Calculated properties

Q: What does SCAN+rVV10 give for a substitutional As impurity at the Mn site in Heusler Co2MnGa (Fm-3m) (25% As)?
A: The mean density of states in a window of roughly ±0.4 eV centred on EF is 0.553 states/eV per atom, the spin polarization ratio near the Fermi energy is 17.43 %, the total spin moment per cell is 16.45 μB and the maximum spin magnetic moment on a single atom is 3.280 μB.

Q: What does DFT (LDA) give for a neutral O interstitial in In7GaSe7S (Pm) (32-atom cell, from the pure elements) (remark: doubtful: it includes the strain energy of another functional's geometry)?
A: The formation energy E_f is -2.43 eV.

Task: estimate the BEEF-vdW result for a substitutional Zn impurity at the Al site in Mg4Pt5Al (P4/mmm) (1 in 4).
Answer: mean density of states in a window of roughly ±0.4 eV centred on EF 0.249 states/eV per atom

Task: estimate the DFT-PBEsol result for a (001)-oriented surface of La2Ni3Si2 (C2/m) (11.9 Å film).
Answer: E_surf 1.55 J m⁻²

Task: estimate the DFT-HSE06 result for neutral Au on the Pd site in Zr2PdAu (P4/mmm) (32-atom cell).
Answer: mean density of states in a window of roughly ±0.4 eV centred on EF 0.827 states/eV per atom

Task: estimate the WC result for CrRh3 (Pm-3m).
Answer: net magnetic moment μ 0.30 μB/atom

Task: estimate the DFT (LDA) result for Sr2Au2Al (Fdd2) (remark: doubtful: it includes the strain energy of another functional's geometry).
Answer: formation energy -0.68 eV atom⁻¹

Task: estimate the DFT-PBEsol result for the (100) surface of CoNiSi2 (P21) (8.8 Å film).
Answer: WF 5.04 eV

Q: What does DFT-PBEsol give for a neutral O vacancy defect (6-fold site) in Ca2MnO4 (Cmce) (28-atom cell, from the pure elements) (remark: not the ground state)?
A: The formation energy E_f is 4.28 eV.

Q: What does DFT-r2SCAN give for BeZn3Te4 (P-43m)?
A: The isotropic shear modulus μ (Hill approximation) is 29.15 GPa, the Young's modulus E in the Hill approximation is 73.85 GPa, the second-order elastic constant C11 is 78.96 GPa, the second-order elastic constant C12 is 39.70 GPa, the second-order elastic constant C44 is 37.99 GPa and the Poisson's ratio (Hill) is 0.267.

Q: What does r2SCAN+SOC give for NbRhCo2 (P4/mmm)?
A: The mean density of states in a window of roughly ±0.4 eV centred on EF is 0.782 states/eV per atom.

Task: estimate the PBEsol+DMFT result for a substitutional Sn impurity at the Zr site (site 4 of 4) in Zr4VCN4 (Cm) (1 in 12).
Answer: maximum dynamically screened moment of a d shell in the paramagnetic state 0.415 μB and largest instantaneous d-shell magnetic moment 1.856 μB

Q: What does vdW-DF-C09 give for a slab cut parallel to the (10-10) plane of CoSn (about 10 Å thick)?
A: The WF is 4.19 eV.

Task: estimate the DFT-PBEsol result for layered perovskite NaLaTiO4.
Answer: cell volume per atom 13.1 Å3/atom

Task: estimate the DFT-r2SCAN result for a substitutional Sb impurity at the S site in RhSnS (P-1) (1 in 12).
Answer: calculated HOMO-LUMO energy gap ΔEHL 0.000 eV

Task: estimate the DFT-PBEsol result for a slab cut parallel to the (10-10) plane of FeGa2Al6 (about 12 Å thick (on the ordered crystal's own axes), with Zr for the outermost Al).
Answer: mean density of states in a window of roughly ±0.2 eV centred on EF 0.555 states/eV per atom, spin polarization ratio near the Fermi energy -11.76 % and maximum spin magnetic moment on a single atom 0.794 μB

Q: What does DFT-r2SCAN give for a neutral S vacancy in PtRh2S4 (I41/amd) (28-atom cell)?
A: The average outward displacement of the defect's nearest neighbors is 0.115 Å and the maximum change in position of a host atom is 0.358 Å.

Task: estimate the mBEEF result for a (100)-oriented surface of Ta3NbV (C2/m) (19.8 Å film).
Answer: WF 3.65 eV

Q: What does DFT-HSE06 give for a neutral Hf vacancy in HfNb2VC4 (I4/mmm) (32-atom cell, from the pure elements) (remark: doubtful: it includes the strain energy of another functional's geometry)?
A: The formation energy E_f is 6.48 eV.

Q: What does HISS give for a (100)-oriented surface of Ti5WZn2 (I4/mmm) (6.8 Å film)?
A: The WF is 4.49 eV.

Q: What does vdW-DF give for Fe5Co7Pt2 (C2/m)?
A: The mean density of states in a window of roughly ±0.4 eV centred on EF is 0.861 states/eV per atom, the spin polarization ratio near the Fermi energy is -59.73 % and the maximum spin magnetic moment on a single atom is 2.812 μB.

Q: What does AM05 give for a (010)-oriented surface of CsBC2F8 (P21/m) (11.3 Å film) (remark: doubtful: it includes the strain energy of another functional's geometry)?
A: The E_surf is 0.07 J m⁻².

Q: What does GW (G₀W₀@PBEsol) give for a (010)-oriented surface of Y2Se2Te (Immm) (8.4 Å film)?
A: The calculated smallest direct gap is 3.216 eV.

Q: What does MACE-MPA-0 (machine-learned potential) give for a substitutional Ge impurity at the In site in Y4InSnC2 (P-6m2) (1 in 4) (remark: doubtful)?
A: The ΔE_sub is -0.24 eV.

Task: estimate the Stillinger-Weber (force field) result for ordered CdS0.2Se0.8 (I-4m2).
Answer: second-order elastic constant C44 37.64 GPa, Poisson's ratio (Hill) 0.250, vL (polycrystal) 4.212 km s⁻¹, S-wave velocity of the polycrystalline material 2.432 km s⁻¹ and elastic Debye temperature θD 267.7 K

Q: What does rVV10 give for ordered SiSe0.5S0.5 (C2)?
A: The calculated band gap Eg is 0.00 eV.

Q: What does DFT-HSE06 give for a (100)-oriented surface of Co2NiAl5 (I4mm) (9.9 Å film)?
A: The mean density of states in a window of roughly ±0.2 eV centred on EF is 0.302 states/eV per atom.

Q: What does PBEsol+D3(BJ) give for a substitutional In impurity at the Zn site in Au7Zn (Fm-3m) (1 in 4)?
A: The mean density of states in a window of roughly ±0.4 eV centred on EF is 0.320 states/eV per atom.

Q: What does PET-OMat-S (machine-learned potential) give for ScZr4In (Cmmm) (remark: without LO-TO splitting)?
A: The highest Γ-point phonon frequency is 194 cm^-1.

Task: estimate the DFT-PBEsol result for a slab cut parallel to the (11-20) plane of MoRuGe (about 8 Å thick (on the ordered crystal's own axes), with Co for the outermost Ru).
Answer: WF 4.74 eV

Q: What does DFT (LDA) give for a substitutional Ba impurity at the Sr site (8-fold site) in Sr3PdP4 (Immm) (1 in 12) (remark: doubtful: it includes the strain energy of another functional's geometry)?
A: The ΔE_sub is 0.04 eV.

Task: estimate the DFT-PBEsol result for the (010) surface of HfTa5Mn6 (Cmmm) (6.5 Å film).
Answer: net magnetic moment μ 0.44 μB/atom